Calculated properties

Zn₂MgTe₃ [Cc] / r2SCAN+rVV10 / first-neighbor distance r(Zn–Te) 2.63 Å / first-neighbor distance r(Mg–Te) 2.76 Å
InBiLa₂O₇ [Imma] / DFT (r2SCAN) / first-neighbor distance r(Bi–O) 2.09 Å / first-neighbor distance r(In–O) 2.16 Å / first-neighbor distance r(La–O) 2.34 Å
Zr3WN6 [Cmc21] / DFT (r2SCAN) / first-neighbor distance r(W–N) 1.83 Å / first-neighbor distance r(Zr–N) 2.09 Å
CaBaO₂ [Pnma] / DFT (r2SCAN) / first-neighbor distance r(Ca–O) 2.29 Å / first-neighbor distance r(Ba–O) 2.73 Å